Simulation summary

Q: What does PBEsol give for Ti5Al2C2N (space group R-3m)?
A: The electronic DOS in a window of about ±0.2 eV centered on the Fermi energy is 0.393 states/eV per atom.

Q: What does TPSS give for WAs (space group I41md)?
A: The electronic DOS in a window of about ±0.2 eV centered on the Fermi energy is 0.630 states/eV per atom and the Fermi-surface average of v_F is 4.081 10⁵ m/s.

Task: estimate the HSE06 result for infinite-layer YNiO2 (space group P4/mmm).
Answer: electronic DOS in a window of about ±0.2 eV centered on the Fermi energy 0.074 states/eV per atom and near-E_F spin polarization 40.35 %

Task: estimate the vdW-DF-cx result for Zr3SSe3Te2 (space group P3m1) ((0001) in-plane biaxial strain of +2.4%, no out-of-plane cell relaxation).
Answer: electronic DOS in a window of about ±0.2 eV centered on the Fermi energy 0.225 states/eV per atom, E(ε) − E(0) 9.969 meV atom⁻¹ and mean biaxial stress (tension positive) 2.622 GPa

Q: What does OFR2 give for VNi5Cu2 (space group I4/mmm) (+2.4% biaxial strain in the (001) plane, other dimensions held)?
A: The electronic DOS in a window of about ±0.2 eV centered on the Fermi energy is 0.753 states/eV per atom.

Task: estimate the HSE06 result for Au5In (space group P2/m).
Answer: electronic DOS in a window of about ±0.2 eV centered on the Fermi energy 0.239 states/eV per atom

Task: estimate the LDA result for HfTa (space group Pm-3m).
Answer: electronic DOS in a window of about ±0.2 eV centered on the Fermi energy 1.740 states/eV per atom and Fermi-surface average of v_F 4.606 10⁵ m/s

Task: estimate the PBEsol result for In4Sb (space group P-3m1) (constrained to the In4Bi lattice).
Answer: electronic DOS in a window of about ±0.2 eV centered on the Fermi energy 0.436 states/eV per atom

Q: What does v2-sregTM give for Zn3CuS4 (space group P-43m)?
A: The electronic DOS in a window of about ±0.2 eV centered on the Fermi energy is 0.631 states/eV per atom.

Q: What does r2SCAN give for In6Al2O (space group Fm-3m)?
A: The electronic DOS in a window of about ±0.2 eV centered on the Fermi energy is 0.420 states/eV per atom.

Q: What does vdW-DF give for Mg3Ni2PdGa3 (space group P-6) (uniaxial [11-20] strain of -1%)?
A: The electronic DOS in a window of about ±0.2 eV centered on the Fermi energy is 0.430 states/eV per atom.

Q: What does AM05 give for tetragonal TiRh (-1% isotropic strain within the (001) plane)?
A: The electronic DOS in a window of about ±0.2 eV centered on the Fermi energy is 1.213 states/eV per atom and the Fermi-surface average of v_F is 3.646 10⁵ m/s.

Task: estimate the r2SCAN result for W3Mo4 (space group Fmm2) (uniaxial [001] strain of +0.8%).
Answer: electronic DOS in a window of about ±0.2 eV centered on the Fermi energy 0.523 states/eV per atom, E(ε) − E(0) 1.039 meV atom⁻¹ and uniaxial tensile stress (negative in compression) 2.685 GPa

Task: estimate the AM05 result for rhombohedral CoLa2MnO6.
Answer: electronic DOS in a window of about ±0.2 eV centered on the Fermi energy 0.545 states/eV per atom, near-E_F spin polarization -81.57 % and largest local spin magnetic moment μ_spin 2.840 Bohr magnetons

Task: estimate the optB88-vdW result for Nb3Co2NiSi3 (space group P3m1) (+1% uniaxial strain along [0001]).
Answer: electronic DOS in a window of about ±0.2 eV centered on the Fermi energy 0.406 states/eV per atom

Task: estimate the r2SCAN+D3(BJ) result for TaW2S4Se2 (space group P3m1).
Answer: electronic DOS in a window of about ±0.2 eV centered on the Fermi energy 0.273 states/eV per atom

Q: What does LDA give for V5W4 (space group P-3m1)?
A: The electronic DOS in a window of about ±0.2 eV centered on the Fermi energy is 0.958 states/eV per atom.

Q: What does r2SCAN give for YCu2AlIn (space group I4mm) (at 5 GPa)?
A: The electronic DOS in a window of about ±0.2 eV centered on the Fermi energy is 0.484 states/eV per atom.

Task: estimate the r2SCAN+SOC result for Hf4Zr2FeAs2 (space group Amm2).
Answer: electronic DOS in a window of about ±0.2 eV centered on the Fermi energy 0.782 states/eV per atom

Q: What does vdW-DF give for BaSrFe2O6 (space group P4/mmm)?
A: The electronic DOS in a window of about ±0.2 eV centered on the Fermi energy is 0.221 states/eV per atom and the largest local spin magnetic moment μ_spin is 2.913 Bohr magnetons.

Task: estimate the r2SCAN result for MnScSb2 (space group P-3m1).
Answer: electronic DOS in a window of about ±0.2 eV centered on the Fermi energy 0.447 states/eV per atom, Fermi-surface average of v_F 5.179 10⁵ m/s, near-E_F spin polarization 65.61 %, G_Hill 34.66 GPa, Young's modulus (Voigt–Reuss–Hill average) 87.78 GPa and C11 94.47 GPa

Q: What does PBEsol give for Bi2AsSeCl (space group I-4m2) (at 2 GPa)?
A: The electronic DOS in a window of about ±0.2 eV centered on the Fermi energy is 0.134 states/eV per atom.

Task: estimate the r2SCAN+D3(BJ) result for ZnInBiTe (space group R3m).
Answer: electronic DOS in a window of about ±0.2 eV centered on the Fermi energy 0.026 states/eV per atom

Q: What does r2SCAN give for CaAu3Ni2 (space group P6/mmm) (remark: doubtful: the cells may be in different spin or electronic states, so their differences needn't come from the stated change)?
A: The electronic DOS in a window of about ±0.2 eV centered on the Fermi energy is 0.496 states/eV per atom.